Calculated properties

Calculations on tetragonal Ca1 Ge2 Pt2 (I4/mmm, #139) with HSE06 yield a density of states within about 0.2 eV of the Fermi level of 0.394 states/eV per atom. With rSCAN, we obtain for Pt2Al3 (I4/mmm) a density of states within about 0.2 eV of the Fermi level of 0.228 states/eV per atom. Calculations on MgLi2SbS4 (I-42m) with r²SCAN+SOC yield a density of states within about 0.2 eV of the Fermi level of 0.412 states/eV per atom. Calculations on trigonal ordered W0.5Mo0.5SiC2 (P3m1, #156) (-1% strain applied along the [0001] axis) with OFR2 yield a density of states within about 0.2 eV of the Fermi level of 0.389 states/eV per atom, an energy relative to the unstrained cell of 1.548 meV/atom and a uniaxial stress, positive in tension of -4.077 GPa.